gas-phase abstraction Rh(C2H4)2(acac) + H → Rh(CH3C(O)CHC(CH2)O)(C2H4)2 + H2, acac: acetylacetonate
functional: ωB97X-D3(BJ)
Hirshfeld charge of Rh in the first product: 0.36 e
H–H bond distance (new bond, second product): 0.76 angstrom
Mayer BO (new H-H bond, product 2): 1.00

gas-phase abstraction Rh(Me-amd)(CO)2 + H → Rh(CH3NC(CH2)NCH3)(CO)2 + H2, Me-amd: N,N'-dimethylacetamidinate
functional: ωB97X-D3(BJ)
Hirshfeld charge of Rh in the first product: 0.22 e
H–H bond distance (new bond, second product): 0.76 angstrom
Mayer BO (new H-H bond, product 2): 1.00

abstraction reaction RhCl(PF3)2 + H → Rh(PF3)2 + HCl in the gas phase
functional: ωB97X-D3(BJ)
Hirshfeld charge of Rh in the first product: 0.07 e
length of the newly formed H–Cl bond in the second product: 1.28 angstrom
H–Cl Mayer bond order in the second product (new bond): 0.99

gas-phase abstraction from RhCl3 by SiH3 to form RhCl2 and SiH3Cl
functional: ωB97X-D3(BJ)
Hirshfeld charge of Rh in the first product: 0.49 e
length of the newly formed Si–Cl bond in the second product: 2.05 angstrom
Si–Cl Mayer bond order in the second product (new bond): 1.13
partial atomic charge of silicon in the second product (Hirshfeld method): 0.34 e

gas-phase abstraction Rh(Me-amd)(CO)2 + OH → Rh(CH3NC(CH3)NCH2)(CO)2 + H2O, Me-amd: N,N'-dimethylacetamidinate
functional: ωB97X-D3(BJ)
Hirshfeld charge of Rh in the first product: 0.19 e
length of the newly formed O–H bond in the second product: 0.96 angstrom
O–H Mayer bond order in the second product (new bond): 1.00
partial atomic charge of oxygen in the second product (Hirshfeld method): -0.33 e

gas-phase abstraction from RhCl3 by CH3 to form RhCl2 and CH3Cl
functional: ωB97X-D3(BJ)
Hirshfeld charge of Rh in the first product: 0.49 e
length of the newly formed C–Cl bond in the second product: 1.77 angstrom
C–Cl Mayer bond order in the second product (new bond): 0.97
partial atomic charge of carbon in the second product (Hirshfeld method): -0.08 e